Computed values

When a two-dimensional structure of ZrTiSn2S8 is calculated with r²SCAN, the E_mix (reference: ZrSnS4 and TiSnS4 sheets of the same type) is 3.758 meV per atom.
When a two-dimensional structure of As2Sb2Br3Cl3I6 is calculated with revPBE (remark: doubtful), the electron affinity χ is 3.8 eV.